Calculated properties

When a free-standing (101) slab of tetragonal (P42/nmc) ZrO2 with 6 cation layers (indexed on a 3.6 × 3.6 × 5.2 Å cell, with 2 H2O taken up on each face, doped with 1 Al for Zr and 1 interstitial H per 45 Å² cell, dopants in the outermost cation layer) is calculated with r2SCAN+rVV10 (remark: this method missed its lab check; the doped film is only metastable with the dopants in the middle), the segregation energy from the film's middle (negative if favorable) is -1.566 eV per Al.